1. PbCd3Cl8 (#166): r2SCAN+rVV10 energy of formation -1.40 eV/atom